First-principles data

compound, space group, system, functional, calculated band-gap energy [eV]
Ga5PAs3Sb, R3m, uniaxially strained by +2.25% along [11-20], HISS, 0.8